First-principles data

DFT-HSE06 run on trigonal Cu6Ca3As3SbP2 in P31m (remark: doubtful: it includes the strain energy of another functional's geometry) finished: energy of mixing from CaCu2AsSb and CaCu2AsP in the P3m1 structure = 7.857 meV/atom